Task: estimate the DFT (r2SCAN) result for Co on N's site in Ta4N5 (I4/m) (the lowest of the inequivalent sites) (remark: not checked against measurements).
Answer: heat of solution of cobalt (references: bulk Co, N₂) 3.61 eV

Q: What does RPBE give for SnNi₂Zr₂ (P4/mbm, tetragonal) (remark: not checked against measurements; the phonons aren't converged; the lattice has imaginary phonons at 295 K in one or more functionals)?
A: The ρ₀λ product along a (constant mean free path approximation) is 32.7 ×10⁻¹⁶ Ω m², the (ρ₀λ)_c, constant mean free path is 8.44 ×10⁻¹⁶ Ω m² and the (ρ₀λ)_avg, average over transport directions, constant mean free path is 16.7 ×10⁻¹⁶ Ω m².

Q: What does rev-vdW-DF2//r2SCAN+rVV10 give for adsorbed SnCl₄ on hydroxylated anatase-TiO₂(001), 4.7 terminal OH/nm² (molecular adsorbate, areal density 0.78 nm⁻²) (remark: not checked against measurements; the real surface's reconstruction is left out)?
A: The adsorption energy (negative if bound) is -0.63 eV.

Task: estimate the transition-state theory on HSE06-D3(BJ)//r2SCAN+rVV10 result for the reaction O-H* + MoCl5 → O-MoCl4* + HCl at a full inhibitor layer of ethanol (bound by EtOH + OH* → C2H5O* + H2O; 5.9 per nm²) on amorphous HfO₂ with 6.7×10¹⁴ OH/cm² (1.19 nm² slab cell, gas phase at 10 Pa) (remark: not checked against measurements; from a constrained structure, not a true saddle; its electronic state is in doubt; one patch of a glass that a learned potential made; with estimated vibrations).
Answer: Arrhenius activation energy for reaction from the adsorbed state (400 °C) 0.79 eV and log10 of the rate constant from the adsorbed state in s⁻¹ at 400 °C 4.8

Task: estimate the HSE06 on r2SCAN geometries result for an O atom (neighbours In at 2.12 Å (which has 4 O), In at 2.20 Å (5 O), Ga at 2.21 Å (4 O), In at 2.44 Å (5 O); 3.09 Å from the defect) at an O vacancy (charge +1; the missing O was bonded to 2 Ga and 1 Zn; nearest metals Ga at 1.8 Å, Zn at 2.1 Å, Ga at 2.5 Å, In at 3.4 Å and In at 3.7 Å) in low-density a-InGaZnO₄ model with ρ = 5.24 g·cm⁻³ (remark: a learned potential made the glass; this form is never the stable one in HSE06).
Answer: integrated s spin density within the atom's PAW sphere 0.008 electrons and l = 1 projected spin population in the atom's PAW augmentation sphere 0.064 electrons

Task: estimate the ωB97M-V without VV10//ωB97X-D3(BJ) result for gaseous ZnH(OtBu) (name: (tert-butoxo)hydridozinc) (remark: not checked against measurements).
Answer: mean static electronic polarizability volume α′ 11.9 Å³

Task: estimate the ωB97X-D3(BJ) result for the gas-phase reaction Al(CH3CH(CH3)O)(CH3)2 + SiH(NH2)3 → AlH(CH3CH(CH3)O)(CH3) + Si(CH3)(NH2)3 (second reactant: a molecular model of a hydride on nitride; surface modeled: silicon nitride).
Answer: distance between the newly bonded Al and H atoms in the first product 1.59 Å, Mayer bond order of the new Al-H bond in the first product 0.96, net atomic charge of Al in the first product by Hirshfeld partitioning 0.58 e, r_Si–C (new bond in product 2) 1.87 Å, Mayer's bond order for the new silicon-carbon bond in the second-listed product 1.12 and Hirshfeld charge of the silicon atom in the second product 0.45 e

Task: estimate the DFT-LDA result for polar orthorhombic (Pca21) ZrO2 with uncompensated vacancies on 3.12% of the O sites ((111) film at -2% biaxial strain, Zr32O62 cell) (remark: not checked against measurements).
Answer: unit-cell dimension a 5.164 Å, lattice constant b 4.981 Å and lattice constant c 4.971 Å

Q: What does transition-state theory on rev-vdW-DF2//r2SCAN+rVV10 give for (benzene)(1,3-cyclohexadiene)ruthenium adsorbed on amorphous Al₂O₃ with 7.2×10¹⁴ OH/cm² (1.11 nm² slab cell, gas phase at 10 Pa) (remark: not checked against measurements; includes a surface proton's move; one patch of a glass that a learned potential made; the slab has a lower form)?
A: The log10 θ_mol,eq (fractional, non-reactive) at 250 °C is -6.7.

Q: What does PBEsol (partly with r2SCAN force constants) + T-matrix and Boltzmann transport give for the point defect Zn_{C} in 4H-SiC (P6₃mc, hexagonal) (4H crystal, h site of the C sublattice, uncharged defects, spin 2S = 2, n_def = 1×10²⁰ cm⁻³) (remark: the same calculation in r2SCAN missed its lab check; leaves out scattering by the defect's spin or reorientation; from a small supercell, whose images affect the defect strongly; sensitive to a small gap between the defect's levels)?
A: The mean defect-induced phonon scattering rate at 2 THz is 3.1 ns⁻¹, the mean defect-induced phonon scattering rate at 3 THz is 73 ns⁻¹, the mean defect-induced phonon scattering rate at 4 THz is 310 ns⁻¹, the mean defect-induced phonon scattering rate at 6 THz is 250 ns⁻¹, the mean defect-induced phonon scattering rate at 8 THz is 190 ns⁻¹ and the mean defect-induced phonon scattering rate at 12 THz is 160 ns⁻¹.

Task: estimate the hybrid DFT (HSE06) result for vacant O site near the boundary between non-crystalline Al₂O₃ and non-crystalline SiO₂ (z = 3.7 Å into a-Al₂O₃ (z = 0 at interface 1), bonding neighbors: 3 Al) (remark: one site in one model; this method missed its lab check).
Answer: one third of the trace of the 27Al hyperfine tensor A, atom with the most spin, charge state +1 262.0 MHz

Q: What does DFT (r2SCAN) give for Co_Al at the (110) APB in AlNi (Pm3̄m, cubic) (displacement vector 1/2[11̄1], after lateral displacement from the ideal structure)?
A: The cobalt Bader net charge at the nearest site to the fault plane is -0.16 e, the nearest-neighbor distance of Co on the site nearest the fault plane is 2.465 Å, the Bader charge of Co far from the fault is 0.14 e, the shortest bond length of Co in the bulk-like region away from the fault is 2.481 Å and the ΔV_rel at a site remote from the fault plane is -1.1 Å³.